The (101̄1) facet of CaMg₂P₂O₈ (P3̄, No. 147) (3.8 Å thick film) was studied in HSE06, where its E_vac − E_VBM equals 8.32 eV. Within HISS, the (010) facet of CaMg₂S₃ (Immm, No. 71) (13.5 Å thick film) is found to have an E_vac − E_VBM of 6.16 eV. The (100) facet of gamma-TeO₂ (P2₁2₁2₁, No. 19) (8.6 Å thick film) was studied in r2SCAN+D4, where its E_vac − E_VBM equals 6.85 eV. The (010) facet of CaAs₂ (Pnma, No. 62) (9.4 Å thick film) was studied in PBEsol, where its E_vac − E_VBM equals 4.04 eV.